{"compound": "NaBr", "space_group": "Fm-3m", "system": "on the lattice of AgBr", "expt.": "unstrained NaBr (Fm-3m): Young's modulus 29 GPa; unstrained NaBr (cubic, Fm-3m): C11 40 GPa (single crystal, 298 K), C12 10.01 GPa (single crystal, 300 K); unstrained NaBr (rock salt, Fm-3m): shear modulus 11.41 GPa (300 K, Hill average of single-crystal constants, ultrasonic pulse)", "method": "r2SCAN", "hole mass (harmonic mean over directions) [m_e]": 0.967, "shear modulus (Hill average) [GPa]": 16.88, "Young's modulus (Hill average) [GPa]": 43.19, "elastic constant C11 [GPa]": 71.79, "elastic constant C12 [GPa]": 13.03}